DFT results

## MgCdSe2 (P-4m2)
r2SCAN+rVV10 results
formation energy referenced to the F-43m phases of MgSe and CdSe: 1.605 meV atom⁻¹